First-principles data

cubic InAs (F-43m), Pb substitutional on In, +1 charge state, 1 × 10²⁰ defects per cm³, excluding phonon scattering by free carriers; r2SCAN + T-matrix and Boltzmann transport (remark: this method missed its lab check on dopants that give free carriers; the defect's scattering is probably a little low; the host's gap nearly or wholly closes in this functional); mode-averaged phonon-defect scattering rate at 0.5 THz with only the interatomic force constants (IFCs) perturbed 0.0049 ns⁻¹; mode-averaged phonon-defect scattering rate at 1 THz with only the interatomic force constants (IFCs) perturbed 0.16 ns⁻¹; mode-averaged phonon-defect scattering rate at 1.5 THz with only the interatomic force constants (IFCs) perturbed 9.4 ns⁻¹; mode-averaged phonon-defect scattering rate at 2 THz with only the interatomic force constants (IFCs) perturbed 4.8 ns⁻¹
zinc-blende GeSi (F-43m), interstitial Cr, ordered model, charge +1, 5 unpaired electrons, no free-carrier scattering, 1e20 defects/cm³; HSE06 (partly with r2SCAN force constants) + T-matrix and Boltzmann transport (remark: the same calculation in r2SCAN missed its lab check on dopants that give free carriers; leaves out scattering by the defect's spin or reorientation; the real, disordered material conducts heat much less well); mode-averaged phonon-defect scattering rate at 0.5 THz with only the interatomic force constants (IFCs) perturbed 0.0017 ns⁻¹; mode-averaged phonon-defect scattering rate at 1 THz with only the interatomic force constants (IFCs) perturbed 0.027 ns⁻¹; mode-averaged phonon-defect scattering rate at 1.5 THz with only the interatomic force constants (IFCs) perturbed 0.15 ns⁻¹; mode-averaged phonon-defect scattering rate at 2 THz with only the interatomic force constants (IFCs) perturbed 0.69 ns⁻¹; mode-averaged phonon-defect scattering rate at 3 THz with only the interatomic force constants (IFCs) perturbed 16 ns⁻¹; mode-averaged phonon-defect scattering rate at 4 THz with only the interatomic force constants (IFCs) perturbed 27 ns⁻¹
diamond-cubic Ge (Fd-3m), S on Ge's site, charge +2, no free-carrier scattering, 1e20 defects/cm³; PBEsol (partly with r2SCAN force constants) + T-matrix and Boltzmann transport (remark: the same calculation in r2SCAN missed its lab check on dopants that give free carriers; from a small supercell, whose images affect the defect strongly; the host's gap nearly or wholly closes in this functional; the force constants are rough; sensitive to a small gap between the defect's levels); mode-averaged phonon-defect scattering rate at 0.5 THz with only the interatomic force constants (IFCs) perturbed 0.027 ns⁻¹; mode-averaged phonon-defect scattering rate at 1 THz with only the interatomic force constants (IFCs) perturbed 0.44 ns⁻¹; mode-averaged phonon-defect scattering rate at 1.5 THz with only the interatomic force constants (IFCs) perturbed 2.9 ns⁻¹; mode-averaged phonon-defect scattering rate at 2 THz with only the interatomic force constants (IFCs) perturbed 24 ns⁻¹; mode-averaged phonon-defect scattering rate at 3 THz with only the interatomic force constants (IFCs) perturbed 14 ns⁻¹; mode-averaged phonon-defect scattering rate at 4 THz with only the interatomic force constants (IFCs) perturbed 98 ns⁻¹
wurtzite ZnO (P63mc), Pt substitutional on Zn, charge state -1, 1 unpaired electron, off-center Pt, free-carrier scattering neglected, defect concentration 1×10²⁰ cm⁻³; PBEsol (partly with r2SCAN force constants) + T-matrix and Boltzmann transport (remark: the same calculation in r2SCAN missed its lab check on dopants that give free carriers; the defect's scattering is probably a little low; leaves out scattering by the defect's spin or reorientation); mode-averaged phonon-defect scattering rate at 1.5 THz with only the interatomic force constants (IFCs) perturbed 89 ns⁻¹; mode-averaged phonon-defect scattering rate at 2 THz with only the interatomic force constants (IFCs) perturbed 38 ns⁻¹; mode-averaged phonon-defect scattering rate at 3 THz with only the interatomic force constants (IFCs) perturbed 68 ns⁻¹; mode-averaged phonon-defect scattering rate at 4 THz with only the interatomic force constants (IFCs) perturbed 64 ns⁻¹
alpha-Al2O3 (R-3c), As on O's site, neutral, 1 unpaired electron, 1e20 defects/cm³; r2SCAN + T-matrix and Boltzmann transport (remark: this method missed its lab check; leaves out scattering by the defect's spin or reorientation); mode-averaged phonon-defect scattering rate at 2 THz with only the interatomic force constants (IFCs) perturbed 2.4 ns⁻¹; mode-averaged phonon-defect scattering rate at 3 THz with only the interatomic force constants (IFCs) perturbed 17 ns⁻¹; mode-averaged phonon-defect scattering rate at 4 THz with only the interatomic force constants (IFCs) perturbed 140 ns⁻¹; mode-averaged phonon-defect scattering rate at 6 THz with only the interatomic force constants (IFCs) perturbed 230 ns⁻¹; mode-averaged phonon-defect scattering rate at 8 THz with only the interatomic force constants (IFCs) perturbed 190 ns⁻¹; mode-averaged phonon-defect scattering rate at 12 THz with only the interatomic force constants (IFCs) perturbed 210 ns⁻¹
wurtzite AlN (P63mc), Ru on Al's site, charge -2, 3 unpaired electrons, no free-carrier scattering, 1e20 defects/cm³; HSE06 (partly with r2SCAN force constants) + T-matrix and Boltzmann transport (remark: the same calculation in r2SCAN missed its lab check on dopants that give free carriers; the defect's scattering is probably a little low; leaves out scattering by the defect's spin or reorientation); mode-averaged phonon-defect scattering rate at 2 THz with only the interatomic force constants (IFCs) perturbed 0.73 ns⁻¹; mode-averaged phonon-defect scattering rate at 3 THz with only the interatomic force constants (IFCs) perturbed 4.5 ns⁻¹; mode-averaged phonon-defect scattering rate at 4 THz with only the interatomic force constants (IFCs) perturbed 33 ns⁻¹; mode-averaged phonon-defect scattering rate at 6 THz with only the interatomic force constants (IFCs) perturbed 140 ns⁻¹; mode-averaged phonon-defect scattering rate at 8 THz with only the interatomic force constants (IFCs) perturbed 150 ns⁻¹; mode-averaged phonon-defect scattering rate at 12 THz with only the interatomic force constants (IFCs) perturbed 150 ns⁻¹
zinc-blende InP (F-43m), As on In's site, charge +1, 1 unpaired electron, no free-carrier scattering, 1e20 defects/cm³; HSE06 (partly with r2SCAN force constants) + T-matrix and Boltzmann transport (remark: the same calculation in r2SCAN missed its lab check on dopants that give free carriers; the defect's scattering is probably a little low; leaves out scattering by the defect's spin or reorientation; from a small supercell, whose images affect the defect strongly); mode-averaged phonon-defect scattering rate at 0.5 THz with only the interatomic force constants (IFCs) perturbed 0.25 ns⁻¹; mode-averaged phonon-defect scattering rate at 1 THz with only the interatomic force constants (IFCs) perturbed 6.7 ns⁻¹; mode-averaged phonon-defect scattering rate at 1.5 THz with only the interatomic force constants (IFCs) perturbed 67 ns⁻¹; mode-averaged phonon-defect scattering rate at 2 THz with only the interatomic force constants (IFCs) perturbed 46 ns⁻¹; mode-averaged phonon-defect scattering rate at 3 THz with only the interatomic force constants (IFCs) perturbed 31 ns⁻¹
zinc-blende BP (F-43m), H substitutional on P, charge state -1, 1 unpaired electron, off-center H, free-carrier scattering neglected, defect concentration 1×10²⁰ cm⁻³; r2SCAN + T-matrix and Boltzmann transport (remark: this method missed its lab check on dopants that give free carriers; leaves out scattering by the defect's spin or reorientation); mode-averaged phonon-defect scattering rate at 1.5 THz with only the interatomic force constants (IFCs) perturbed 0.22 ns⁻¹; mode-averaged phonon-defect scattering rate at 2 THz with only the interatomic force constants (IFCs) perturbed 0.80 ns⁻¹; mode-averaged phonon-defect scattering rate at 3 THz with only the interatomic force constants (IFCs) perturbed 11 ns⁻¹; mode-averaged phonon-defect scattering rate at 4 THz with only the interatomic force constants (IFCs) perturbed 160 ns⁻¹; mode-averaged phonon-defect scattering rate at 6 THz with only the interatomic force constants (IFCs) perturbed 150 ns⁻¹; mode-averaged phonon-defect scattering rate at 8 THz with only the interatomic force constants (IFCs) perturbed 130 ns⁻¹
wurtzite GaN (P63mc), Si on N's site, neutral, 1 unpaired electron, 1e20 defects/cm³; r2SCAN + T-matrix and Boltzmann transport (remark: this method missed its lab check; leaves out scattering by the defect's spin or reorientation; the change in the bonds probably reaches beyond the atoms calculated); mode-averaged phonon-defect scattering rate at 1 THz with only the interatomic force constants (IFCs) perturbed 0.84 ns⁻¹; mode-averaged phonon-defect scattering rate at 1.5 THz with only the interatomic force constants (IFCs) perturbed 5.2 ns⁻¹; mode-averaged phonon-defect scattering rate at 2 THz with only the interatomic force constants (IFCs) perturbed 22 ns⁻¹; mode-averaged phonon-defect scattering rate at 3 THz with only the interatomic force constants (IFCs) perturbed 130 ns⁻¹; mode-averaged phonon-defect scattering rate at 4 THz with only the interatomic force constants (IFCs) perturbed 160 ns⁻¹; mode-averaged phonon-defect scattering rate at 6 THz with only the interatomic force constants (IFCs) perturbed 80 ns⁻¹